- Fr2CuAgSO3 (Cm): PET-MAD-S 1.6 (machine-learned potential) volume 28 Å³/atom
- AgScSnS4 (Imma): PET-OMAD-S (machine-learned potential) volume 22 Å³/atom
- GeBi4Te7 (P-3m1), -0.8% strain applied along the [11-20] axis: GFN1-xTB (tight binding) volume 29 Å³/atom
- Pb3Ge4S3Se4 (R3m): DFT-r2SCAN volume 25 Å³/atom
- spinel cadmium gallium oxide: DFT-PBEsol volume 11 Å³/atom
- Cd7S4Se3 (Imm2): PET-MAD-S 1.6 (machine-learned potential) volume 27 Å³/atom
- MgTiGa6 (P4/mmm): DFT-PBEsol volume 16 Å³/atom
- MgNi2Al (P4/mmm): DFT-HSE06 volume 13 Å³/atom
- ordered Cs0.5Rb0.5CdBi (P4mm): r2SCAN+SOC volume 38 Å³/atom
- ScW2B4 (Immm): DFT-r2SCAN volume 10 Å³/atom
- C3IN (P2_1/m), under 6 GPa pressure: rVV10 volume 16 Å³/atom
- K2Na2OSe (P4mm), +0.8% (100) biaxial strain: mBEEF volume 23 Å³/atom